α-quartz SiO2 (P3221), Cd on Si's site, net spin 4 μB at charge +2 and 3 μB at charge +1, in a metastable form at charge +1
functional: HSE
remark: the same atoms are lower as another defect; the spin is unsure
mass-weighted displacement ΔQ between charge states +2 and +1: 3.67 amu^½ Å
maximum ionic displacement between the +2 and +1 charge states: 0.27 Å